DFT results

Pd diffusion along the Σ5 (210)[001] symmetric tilt grain boundary in fcc Ir; RPBE (remark: the same calculation in r2SCAN missed its lab check); energy of the substitutional Pd above the most stable state of Pd there 0.00 eV; energy of the pair of substitutional Pd and a vacancy on Ir sites above the most stable state of Pd there 1.22 eV; energy of the Pd interstitial or interstitialcy above the most stable state of Pd there 1.64 eV